Within r²SCAN+U, Y3MoO6 (R-3) is found to have a largest sphere-integrated spin magnetisation of 1.82 μ_B.
C12H8Br2MnN4 (Pnnm) was studied in r²SCAN+rVV10, where its largest sphere-integrated spin magnetisation equals 4.22 μ_B and its energy by which the best altermagnetic configuration is favored over the best non-altermagnetic one equals -5.2 meV per magnetic atom.
Within r²SCAN+U, BaCrF5 (P212121) is found to have a largest sphere-integrated spin magnetisation of 2.38 μ_B, an avg. spin splitting (VBM − 1 eV to VBM) of 0.004 eV, a splitting between spin-up and spin-down bands averaged over the bottom 1 eV of empty states of 0.004 eV and an energy by which the best altermagnetic configuration is favored over the best non-altermagnetic one of 0.0 meV per magnetic atom.
GdCoSi2 (Cmcm) was studied in r2SCAN, where its largest sphere-integrated spin magnetisation equals 7.08 μ_B.
Within r²SCAN+rVV10, the potassium scandium plutonium sulfide K2ScPuS4 (No. 10) is found to have a largest sphere-integrated spin magnetisation of 4.68 μ_B.
ZnCoSi2O6 (No. 15) was studied in r²SCAN+U, where its largest sphere-integrated spin magnetisation equals 2.62 μ_B.
Within r2SCAN, the Sc-Cr-Rh-Al compound ScCrRh4Al2 (No. 123) is found to have a largest sphere-integrated spin magnetisation of 2.94 μ_B.
Within r2SCAN, the Cr-Rh-Ir compound Cr2RhIr (No. 139) is found to have a largest sphere-integrated spin magnetisation of 2.78 μ_B.